Formula; Space group; Case; Functional; Remark; Result
the reaction Ru(Cp)* → Ru(cyclo[CCHCHCHCH])* + H* on Ru(10-11); -; -; rev-vdW-DF2; this method puts whole depositions too far uphill; reaction energy relative to isolated adsorbed species, without coadsorbate interactions -0.16 eV
Nb(CH3O)4(HCHO) + H2 abstraction channel of the gas-phase H + Nb(CH3O)5 reaction; -; -; r2SCAN-D4//ωB97X-D3(BJ); the same calculation in ωB97M-V missed its lab check on activation energies; activation enthalpy ΔH‡ at 298 K for the doublet pathway from isolated reactants -10.6 kJ mol⁻¹
trimethyl(pyrrolidino)silane adsorbed on hydroxylated anatase TiO2(001), with 4.7 terminal OH per nm²; -; molecularly adsorbed at 0.78 per nm²; rev-vdW-DF2//r2SCAN+rVV10; "not checked against measurements; the real surface's reconstruction is left out; at best metastable, as a reacted form is lower in r2SCAN+rVV10"; adsorption energy, negative when adsorption is favourable -0.74 eV
bare Cu(111) slab; -; "tetrakis(dimethylamido)hafnium adsorbed on a full inhibitor layer of acetic acid (bound by AcOH → C2H3O2* + ½ H2; 6.7 per nm²), less one molecule per cell,, 1.48 nm² supercell"; rev-vdW-DF2//r2SCAN+rVV10; not checked against measurements; molecular adsorption energy, E(surface + molecule) − E(surface) − E(molecule) -0.59 eV
am-HfO2 with 6.7 F per nm² of surface; -; etch step *HfF5 + *O + HF(g) + HF(g) → *HfF5-F + *O-H + HF(g) (HF splitting its H-F bond over HfF5 and O, with a second HF as the proton's relay), at a site where one Hf atom starts bonded to F at 1.89, F at 2.06, F at 2.09, F at 2.15, F at 2.16, O at 1.96 Å, 1.19 nm² cell; RPBE//r2SCAN+rVV10; "not checked against measurements; one patch of a glass that a learned potential made; one site of one small amorphous model; the barrier may be largely the molecule's release from another site; the surface is metastable, as it has a lower form"; "forward activation barrier starting from the adsorbed reactant 0.47 eV; E_TS relative to the separated reactants -0.09 eV; reverse barrier from an intermediate 0.50 eV"
Ni3Te2; P21/m; r2SCAN structure, axes b < a < c; HSE06 hybrid DFT; -; resistivity × mean free path (constant MFP, based on direction-averaged conductivity) 16.8 ×10⁻¹⁶ Ω m²
AlN (aluminum nitride); P6_3mc; (0001) I1 intrinsic stacking fault, free-electron density of 2×10²⁰ /cm³; r2SCAN meta-GGA; -; normal displacement across the fault (positive for expansion) 0.025 Å
an isolated pair of neutral Zr and Cd atoms; -; lowest electronic state found, positive if the Cd end is positive; scalar-relativistic r2SCAN; -; "dipole moment μ at an interatomic distance of 0.7 Å -4.66 D; dipole moment μ at an interatomic distance of 0.8 Å -4.01 D; dipole moment μ at an interatomic distance of 0.9 Å -4.29 D; dipole moment μ at an interatomic distance of 1 Å -4.84 D; dipole moment μ at an interatomic distance of 1.1 Å -5.36 D; dipole moment μ at an interatomic distance of 1.2 Å -5.73 D"
dissociation of adsorbed Ta(CH3)3 into adsorbed Ta(CH3)2 and CH3 on the Al-terminated Al3Ta(110) surface; -; -; harmonic transition-state theory on RPBE//rev-vdW-DF2; the saddle has no imaginary mode on a rigid slab; "200 °C forward rate constant, log10(k/s⁻¹) 8.4; 300 °C forward rate constant, log10(k/s⁻¹) 9.3; 400 °C forward rate constant, log10(k/s⁻¹) 10.0; log10 of the reverse rate coefficient in s⁻¹ per surface site at 300 °C, for unit coverages of the reacting species 6.0"
bare C54-TiSi2(001) slab; -; "reaction [C6H5N]H* + Hf(NMe2)4 → [C6H5N]Hf(NMe2)3* + HNMe2 (Hf(NMe2)4 = tetrakis(dimethylamido)hafnium) at a full inhibitor layer of aniline (bound by aniline → C6H6N* + H*; 4.5 per nm²), less one molecule per cell,, 1.57 nm² supercell"; r2SCAN+rVV10; "not checked against measurements; the slab has a lower form"; E_TS − E_IS, with the adsorbed state as initial state (IS) 1.55 eV
β2(2×4) GaAs (001) slab with an otherwise bare surface; -; reaction C2H5* → C2H5(g) (desorption of a radical) at a surface Ga atom at the trench's edge, with a bare neighbouring As atom, 2.55 nm² surface cell; HSE06-D3(BJ)//r2SCAN+rVV10; not checked against measurements; energy of desorption 1.56 eV
the gas-phase ion-pair formation e⁻ + SOF → SO⁺ + F⁻ + e⁻; -; -; PBE0-D3(BJ)//ωB97X-D3(BJ); not checked against measurements; minimum energy thermochemically required for the reaction at 0 K 10.93 eV
O-terminated TiN(111) with 1 ML O on the sites of the next N layer and H on 1/3 of the O atoms; -; isopropoxodimethylaluminium adsorbed, 0.93 nm² supercell; RPBE//r2SCAN+rVV10; not checked against measurements; molecular adsorption energy, E(surface + molecule) − E(surface) − E(molecule) 0.19 eV
zinc-blende boron phosphide; F-43m; Co at the B position; HSE06 hybrid DFT; this method missed its lab check on levels; PL FWHM (300 K, hole capture, initial charge -1) 0.24 eV
non-crystalline Ga2O3; -; O atom (neighbours Ga at 1.83 Å (which has 4 O), Ga at 1.92 Å (5 O), Ga at 1.93 Å (4 O)), melt-quench model no. 2, without defects, 1 eV smearing, energy calibration from the experimental ZnO peak position; r2SCAN with half a core hole; "such values missed their lab check; a learned potential made the glass"; "O K-edge XANES onset energy at σ = 0.25 Mb 532.92 eV; intensity-weighted mean energy of the O K-edge absorption (528–548 eV) 539.57 eV; O K-edge XAS peak position (1st of 4 peaks) 534.5 eV; photon energy of O K-edge absorption peak 2 of 4 536.7 eV; energy of the 3rd of 4 absorption maxima at the oxygen K edge 538.7 eV; 4th peak energy in O K-XANES (of 4 peaks) 546.3 eV"
Pca2₁ HfO2 with 6.25% Er on cation sites, compensated by vacancies on 1.56% of O sites; -; single-domain (001) epitaxial film at +2% in-plane biaxial strain, single Hf30Er2O63 SQS, 1 ∥ long axis, 3 ∥ polarization defined relative to the fluorite phase; DFT-LDA; not checked against measurements; effective piezoelectric coefficient d33,f of a clamped film along the film normal -5.38 pm/V